Simulation summary

We ran r2SCAN+U and HSE06 on CaSc2MoO6 [P1, triclinic] and found that its maximum longitudinal piezoelectric modulus e is 0.83 C m⁻², its longitudinal d_max is 5.0 pC/N, its highest piezoelectric d constant for shear deformation is 8.3 pC/N, its magnitude of the piezoelectric charge constant under hydrostatic pressure is 2.4 pC/N, its highest longitudinal piezoelectric coefficient g is 38.4 mV m/N and its highest electromechanical coupling constant K² (thickness mode) is 2.2 %.
When Cu2Ga2Te3S [C2, monoclinic] is calculated with r2SCAN+rVV10 and r2SCAN, the maximum longitudinal piezoelectric modulus e is 0.17 C m⁻², the longitudinal d_max is 1.7 pC/N, the highest piezoelectric d constant for shear deformation is 2.6 pC/N, the magnitude of the piezoelectric charge constant under hydrostatic pressure is 1.1 pC/N, the highest longitudinal piezoelectric coefficient g is 15.1 mV m/N and the highest electromechanical coupling constant K² (thickness mode) is 0.2 %.
When Li2MnSnS4 [Pc, monoclinic] is calculated with r2SCAN and HSE06, the maximum longitudinal piezoelectric modulus e is 0.33 C m⁻², the longitudinal d_max is 7.6 pC/N, the highest piezoelectric d constant for shear deformation is 11.0 pC/N, the magnitude of the piezoelectric charge constant under hydrostatic pressure is 0.4 pC/N, the highest longitudinal piezoelectric coefficient g is 110 mV m/N and the highest electromechanical coupling constant K² (thickness mode) is 2.3 %.
When Co2ScSnO6 [R3, rhombohedral] is calculated with r2SCAN+U and HSE06, the maximum longitudinal piezoelectric modulus e is 1.05 C m⁻², the longitudinal d_max is 4.3 pC/N, the highest piezoelectric d constant for shear deformation is 4.8 pC/N, the magnitude of the piezoelectric charge constant under hydrostatic pressure is 3.8 pC/N, the highest longitudinal piezoelectric coefficient g is 33.6 mV m/N and the highest electromechanical coupling constant K² (thickness mode) is 3.3 %.
We ran r2SCAN meta-GGA on NbO2F [Cc, monoclinic] and found that its maximum longitudinal piezoelectric modulus e is 4.33 C m⁻², its highest longitudinal piezoelectric coefficient g is 92.6 mV m/N, its highest electromechanical coupling constant K² (thickness mode) is 34.7 %, its highest electromechanical coupling k² in the thickness-shear mode is 22.9 %, its largest thin-film piezoelectric coefficient e_31,f is 1.59 C m⁻² and its (e_31,f²/ε)_max is 6.1 GPa.
We ran r2SCAN meta-GGA on Mg3B7O13F boracite and found that its maximum longitudinal piezoelectric modulus e is 0.52 C m⁻², its longitudinal d_max is 2.4 pC/N, its highest piezoelectric d constant for shear deformation is 2.8 pC/N, its magnitude of the piezoelectric charge constant under hydrostatic pressure is 1.9 pC/N, its highest longitudinal piezoelectric coefficient g is 48.4 mV m/N and its highest electromechanical coupling constant K² (thickness mode) is 2.4 %.
When W2SeS3 [P-6m2, hexagonal] is calculated with r2SCAN+rVV10 and r2SCAN, the maximum longitudinal piezoelectric modulus e is 0.00 C m⁻², the longitudinal d_max is 0.0 pC/N, the highest piezoelectric d constant for shear deformation is 0.0 pC/N, the magnitude of the piezoelectric charge constant under hydrostatic pressure is 0.0 pC/N, the highest longitudinal piezoelectric coefficient g is 0.0 mV m/N and the highest electromechanical coupling constant K² (thickness mode) is 0.0 %.
We ran r2SCAN meta-GGA on GeNb2O6 [R3, rhombohedral] and found that its maximum longitudinal piezoelectric modulus e is 0.82 C m⁻², its longitudinal d_max is 9.0 pC/N, its highest piezoelectric d constant for shear deformation is 17.4 pC/N, its magnitude of the piezoelectric charge constant under hydrostatic pressure is 0.4 pC/N, its highest longitudinal piezoelectric coefficient g is 20.9 mV m/N and its highest electromechanical coupling constant K² (thickness mode) is 1.1 %.